Simulation summary

[r²SCAN] CaGa2SiO6 (P-1): bulk modulus K = 119 GPa
[r²SCAN] stannite-type Ag2ZnSnS4: bulk modulus K = 62 GPa